{"compound": "Pd3Au2Sn3", "space_group": "R-3m, No. 166", "method": "r2SCAN", "formation energy [eV/atom]": -0.16}